First-principles data

In6P4SbAs in C222 by B1WC → theoretical band gap 0.74 eV
TiIrCuAl(110) surface in F-43m, 10.7 Å thick film by vdW-DF-cx → theoretical band gap 0.00 eV